DFT results

MgS (F-43m, #216) by r²SCANh => net moment 0.00 μB per atom
Nb3Mo3Al2 (R32) by PBEsol with the coupling to phonons => Sommerfeld coefficient γ 32.96 mJ/(mol K²)
Y4Pd3Ga16 (P4/mmm), (113) surface by PBEsol => surface energy 1.15 J/m²
Y5BSe4(001) slab (I4/m, #87) by r2SCAN => work function 2.69 eV
TlY2CuS4 (Cmcm, #63), wavelength: 225 by HSE06 => refractive index at 225 nm on HSE06's bands 2.76, birefringence at 225 nm on HSE06's bands 0.341
Fe6BC (Pmc2_1, #26) by r²SCAN+DMFT at 600 K with a fixed double counting, paramagnetic, with an assumed rate for phonons => resistivity at 600 K by DMFT 88 μΩ cm
Ca3(PO4)2 (R-3, #148) by r2SCAN => net moment 0.00 μB per atom
monoclinic K3NaCr2O8 by r2SCAN => bulk modulus 35 GPa
ScInS3 (I4_1/amd, #141) by HSE06 => computed least direct gap 2.44 eV
TaMn3Pd12 (P4/mmm), (100) surface by r2SCAN => surface energy 1.83 J/m²
VFe4Co(110) slab (P4/mmm, #123) by r2SCAN => surface energy 2.57 J/m²
Sr2Hf3O8 (P-1, #2) by HSE06 => energy of formation -3.44 eV per atom
RbLaSi(CN2)4 (I-4, #82) by HSE06 => computed band gap 5.79 eV
In5P3S3 (Cm) by r2SCAN => density 4.35 g/cm³, energy above competing phases 36 meV/atom, cohesive energy 3.34 eV/atom
BaLu2O4 (Pnma) by r²SCAN0 => net moment 0.00 μB per atom
Ti4NbC4(001) slab (I4/m, #87) by r2SCAN => work function 3.92 eV